Computed values

r²SCAN+rVV10 run on Ni3SeO5 [R3] (remark: doubtful: the cell and its end members may not have kept one structure) finished: energy of mixing from NiO2 and NiSe2 in the P-3m1 structure = 168.1 meV/atom